Within r²SCAN+U shifted to the HSE06 gap, Cs2Mn(CO3)2 (R-3m) is found to have a zero-frequency electronic refractive index of 1.67, a high-frequency dielectric constant ε∞ of 2.80, an optical constant n at 589 nm of 1.69, a long-wavelength Δn of 0.147, a birefringence at 589 nm of 0.156 and an Abbe coefficient of 53.